Computed values

DFT (r2SCAN) gives CoRuIr3 (C2/m) a magnetization M of 0.48 μB per atom. r2SCAN+rVV10 gives YCl4 (C2/m) a hole mass along the a-axis of 22 mₑ. r2SCAN+rVV10 predicts that C18H17Cl2NO5 (P1) has a stiffness coefficient c44 of 6.1 GPa, a stiffness coefficient c55 of 8.1 GPa, a stiffness coefficient c66 of 5.2 GPa, a stiffness coefficient c14 of -0.9 GPa, a stiffness coefficient c15 of 1.0 GPa and a stiffness coefficient c16 of 0.5 GPa. DFT (r2SCAN) gives Ca5Zn2Bi (I4/mcm) a Drude plasma frequency of 2.52 eV, a Fermi velocity v_F (rms) of 3.22 ×10⁵ m/s, a resistivity–mean free path product (ρλ) of 28.2 ×10⁻¹⁶ Ω m², a min. plasma freq. of 1.79 eV, a Drude plasma energy (maximum over directions) of 2.82 eV and an electrical resistivity times electron mean free path (ρ·λ) for transport along the best axis of 23.9 ×10⁻¹⁶ Ω m². DFT (r2SCAN) gives VIr3Al2 (P4/mmm) a logarithmic derivative of the magnetic moment with respect to volume of 3.66 and a bulk modulus B of 255 GPa. DFT (r2SCAN) predicts that ordered Ba0.5Ca0.5HPO4 (P2_1/c) has a pressure derivative of the band gap of 100 meV/GPa, a computed volumetric deformation potential of the energy gap of -6.28 eV, a computed V(∂E_g^dir/∂V) of -6.28 eV and a bulk modulus B of 62.6 GPa. DFT (r2SCAN) predicts that Sr2Zn2P3 (C2/m) has a stiffness coefficient c46 of -3.5 GPa. DFT (r2SCAN) gives ZrTi2AuO (P4/mmm) a mean Bader effective charge Q_B of Zr of 1.56 e, a mean Bader effective charge Q_B of Ti of 1.19 e, a mean Bader effective charge Q_B of Au of -2.37 e and a mean Bader effective charge Q_B of O of -1.57 e. DFT (r2SCAN) predicts that Sc5RuAl2 (Pbam) has an orbital-resolved DOS at E_F for Sc 3d (eV⁻¹ per Sc atom) of 0.69, an orbital-resolved DOS at E_F for Ru 4d (eV⁻¹ per Ru atom) of 0.22 and an orbital-resolved DOS at E_F for Al 3p (eV⁻¹ per Al atom) of 0.48. DFT (r2SCAN) gives Ba2AsF7 (C2/c) a bulk elastic modulus of 19 GPa. DFT (r2SCAN) predicts that LaTaSe3 (C2/m) has an orbital-resolved DOS at E_F for La 5d (eV⁻¹ per La atom) of 0.22, an orbital-resolved DOS at E_F for La 4f (eV⁻¹ per La atom) of 0.044, an orbital-resolved DOS at E_F for Ta 5d (eV⁻¹ per Ta atom) of 1.05 and an orbital-resolved DOS at E_F for Se 4p (eV⁻¹ per Se atom) of 0.10. r2SCAN+U+rVV10 shifted to the HSE06 gap predicts that InTi2Cl8 (C2/m) has a refractive index at 589 nm for light polarized at 31° to a of 1.72, a principal refractive index at 589 nm approximately along b* of 2.01 and a refractive index n for 589 nm light polarised at 46° to the c axis of 2.09.